Computed values

At the r²SCAN level, the calcium tungsten oxide Ca3W2O9 (R-3m) shows a heat of formation of -2.83 eV atom⁻¹.
At the r²SCAN level, Sc6CoRu3Ni2 intermetallic (I4mm) shows a heat of formation of -0.55 eV atom⁻¹.
At the rVV10 level, Zr2GeAsTe2 (P-4m2) shows a heat of formation of -0.75 eV atom⁻¹.
At the r²SCAN level, KScSeTe (R3m) shows a heat of formation of -1.67 eV atom⁻¹.
At the r2SCAN+SOC level, ordered Sn0.5Si2.5N4 (Pm) shows a heat of formation of -0.94 eV atom⁻¹.
At the HSE level, TaNbAs2 (Pc) shows a heat of formation of -0.80 eV atom⁻¹.
According to HSE, Zn6SeTe5 (R3) (remark: doubtful: it includes the strain energy of another functional's geometry) has a heat of formation of -0.64 eV atom⁻¹.
According to r2SCAN+rVV10, NiHfN2 (I41/amd) (remark: not the ground state; doubtful) has a heat of formation of -0.93 eV atom⁻¹.
According to DFT-LDA, Zr3Ti3MnCo2Pd3 (Cmm2) (remark: doubtful: it includes the strain energy of another functional's geometry) has a heat of formation of -0.48 eV atom⁻¹.
According to r²SCAN, ScAgGa (P-6m2) has a heat of formation of -0.48 eV atom⁻¹.
According to HSE, RbBrF (I4/mmm) has a heat of formation of -1.87 eV atom⁻¹.
At the r2SCAN+SOC level, the tantalum carbide Ta3C2 (R-3c) shows a heat of formation of -0.70 eV atom⁻¹.
According to HSE, YLaCu intermetallic (Cmcm) has a heat of formation of -0.07 eV atom⁻¹.
According to rev-vdW-DF2, RbMgCuSe2 (Cmme) (remark: doubtful: it includes the strain energy of another functional's geometry) has a heat of formation of -0.95 eV atom⁻¹.
Experiment gives BaSiF6 (R-3m) a formation enthalpy of -2894 kJ/mol (298 K). According to PET-MAD-S 1.6 (machine-learned potential), barium hexafluorosilicate (Fm-3m) has a heat of formation of -3.77 eV atom⁻¹.
At the SCAN level, ScRhCd4 intermetallic (F-43m) (remark: doubtful: it includes the strain energy of another functional's geometry) shows a heat of formation of -0.16 eV atom⁻¹.
At the BLYP level, ordered SnS0.25Se0.25Te0.5 (R3m) shows a heat of formation of -0.33 eV atom⁻¹.
At the r2SCAN+D3(BJ) level, NbPt2S5Se (P3m1) shows a heat of formation of -0.71 eV atom⁻¹.
At the LAK level, the hafnium zirconium aluminum carbide HfZr2AlC4 (Pmmm) shows a heat of formation of -0.48 eV atom⁻¹.
According to MACE-MPA-0 (machine-learned potential), the cerium silver oxide CeAgO (P4/nmm) has a heat of formation of -1.98 eV atom⁻¹.
According to r2SCAN-L, SrPd2Au4 (I4/mmm) (remark: doubtful: it includes the strain energy of another functional's geometry) has a heat of formation of -0.44 eV atom⁻¹.
At the HSE level, Sr2Ir2GaGe (P4mm) shows a heat of formation of -0.64 eV atom⁻¹.
At the DFT-LDA level, the strontium calcium selenide Sr2CaSe3 (P-3m1) (remark: doubtful: it includes the strain energy of another functional's geometry) shows a heat of formation of -2.08 eV atom⁻¹.
At the rSCAN level, Ta2Tl intermetallic (I4/mmm) shows a heat of formation of 0.34 eV atom⁻¹.